Computed values

When the (010) surface of Cu2SiSe3 (Imm2) (11.5 Å film) is calculated with HISS, the theoretical direct gap E_g,dir is 1.003 eV.